Calculated properties

mTASK run on monoclinic CaBaSiS₄ (P2₁/m) finished: mean electron mass = 0.81 electron masses
PBEsol run on rhombohedral BiAl₂NaO₆ (R3) (remark: without LO-TO splitting) finished: top optical phonon = 717 cm⁻¹
PBEsol run on tetragonal Cu₂LaSiAs (I4mm) finished: volume = 17.1 Å³ per atom
PET-OMat-S (machine-learned potential) run on monoclinic Sr₄GeTeI₂ (P2/m) (remark: without LO-TO splitting) finished: top optical phonon = 158 cm⁻¹
r2SCAN+D3(BJ)-ATM run on tetragonal AgVSi₂ (P4/mmm) finished: energy of formation = 0.10 eV per atom
r2SCAN run on rhombohedral Ta₂AgLiS₆ (R3) finished: energy of formation = -0.93 eV per atom
HSE06 run on cubic InLi₂Ca (Fm-3m), using the CaAu₂In cell parameters finished: calculated band gap = 0.00 eV
WC run on orthorhombic BiAuCs₂ (Cmcm) finished: calculated band gap = 0.77 eV
PET-MAD-S 1.6 (machine-learned potential) run on trigonal Be₂HgSnTe₄ (P3m1) finished: elastic constant C11 = 56.48 GPa, elastic constant C12 = 23.49 GPa, elastic constant C13 = 24.12 GPa, elastic constant C33 = 76.63 GPa, elastic constant C44 = -13.76 GPa
PET-OMat-S (machine-learned potential) run on triclinic SrBaC₄ (P-1) finished: energy of formation = -0.03 eV per atom
r2SCAN run on orthorhombic VSi (Pnma) finished: lowest optical phonon at the zone centre (negative if imaginary) = 194.2 cm⁻¹
PET-OMat-S (machine-learned potential) run on Ti2WB6 (R-3m) finished: elastic constant C44 = 228.6 GPa, Poisson's ratio (Hill average) = 0.170, longitudinal speed of sound in a polycrystal = 8.718 km/s, transverse speed of sound in a polycrystal = 5.496 km/s, elastic Debye temperature = 879.8 K